At the PBEsol ΔSCF on r2SCAN+rVV10 geometries level, a surface O atom (bonded to 2 Hf, and to Hf of the adsorbate; 0.1 Å above the adsorbate-free surface's top heavy atom) beside intact adsorbed HfI4 on bare monoclinic HfO2(-111) (coverage 0.76 per nm²) (remark: its lab check passed, but had no case like this) shows an O 1s binding energy (referenced to the vacuum level of the adsorbate-free surface, calibrated to one measured line) of 535.70 eV and an oxygen 1s core-electron binding energy shift (ΔCEBE) from the same level in the substrate of 0.05 eV.

According to HSE06 ΔSCF on r2SCAN+rVV10 geometries, an O atom (in C2H7O3Si; bonded to C and Si; accepting an H bond from O) of the adsorbed product of the step O-Si(OMe)3* + H2O → O-Si(OH)(OMe)2* + MeOH (earlier: Si(OMe)4 binds at O-H and loses OMe as MeOH) on a-SiO₂ (4.1 OH/nm²) (coverage 0.69 × 10¹⁴ cm⁻²) (remark: its lab check passed, but had no case like this; one small patch, and a learned potential made the glass; the surface is metastable, as it has a lower form; the product may have lower forms) has an O 1s binding energy (referenced to the vacuum level of the adsorbate-free surface, calibrated to one measured line) of 538.34 eV and an oxygen 1s core-electron binding energy shift (ΔCEBE) from the same level in the substrate of 0.17 eV.